Simulation summary

* Al2InGaN4 (space group Cm): r2SCAN volume 11.9 Å³ per atom
* Zr3Ti2N5 (space group No. 139): PBEsol volume 10.9 Å³ per atom
* ZrP2O6F2 (space group No. 164): r²SCAN+D3(BJ) volume 13.4 Å³ per atom
* Hf3GaO (space group No. 63): SevenNet-l3i5 (machine-learned potential) volume 16.8 Å³ per atom